Computed values

According to r²SCAN+rVV10, Th2AsO5F [P-1] has a lowest optical vibration at Γ of 65 cm⁻¹, a highest vibration at Γ, with the longitudinal shift of 777 cm⁻¹ and a least principal static permittivity of 7.31.